Computed values

CaLa₃Pd₂Si₂ (P1); r2SCAN meta-GGA; formation energy per atom -0.77 eV atom⁻¹
LaP (Fm-3m), in the AmP lattice; GGA-PBEsol; mean nearest-neighbor separation 2.816 Å; average La-site bond length (6 nearest neighbors) 2.816 Å
TiAg5 (P4/mmm); r2SCAN meta-GGA; formation energy per atom 0.02 eV atom⁻¹
BaO₂Pb (P4/mmm), in the BaCaO₂ lattice; OFR2; calculated minimum direct energy gap 0.442 eV
BaSrScFeO6 (F-43m); TM; cell volume per atom 12.4 Å³ per atom
AlPtW₆ (Pm-3); r²SCAN+rVV10 (remark: doubtful: it includes the strain energy of another functional's geometry); formation energy per atom -0.05 eV atom⁻¹
NbRu₃Ta (Cmcm); GGA-PBEsol; formation energy per atom -0.15 eV atom⁻¹
AlCo₄Mn₃ (Cmmm); GAM; calculated band-gap energy 0.00 eV
Pb4H6Cl10Si4 (P-1), -1.2% uniaxial strain along [100]; rVV10; cell volume per atom 25.0 Å³ per atom
orthorhombic perovskite O₃ScY, -3% strain along the [001] axis, no transverse cell relaxation; GGA-PBEsol; strong-absorption edge at α = 10 × 10⁴ cm⁻¹ 4.911 eV; reflectance at 589 nm 15.17 %; optical constant n at 589 nm 2.276; k (589 nm) 0.000; optical constant n at 193 nm 2.640; k (193 nm) 1.269
GaIr₂Mn (P4/mmm), parallel magnetic moments; GGA-PBEsol; unit-cell edge length a 4.232 Å; lattice parameter c 3.035 Å; mass density 15.55 g/cm³; mean nearest-neighbor separation 2.604 Å
Au₂P₂Sn (P-3m1); PET-MAD-S 1.6 (machine-learned potential); c44 55.47 GPa; ν (Hill average) 0.372; aggregate compressional wave velocity V_P 3.439 km s⁻¹; transverse elastic wave velocity in the polycrystal 1.554 km s⁻¹; Θ_D (elastic) 193.6 K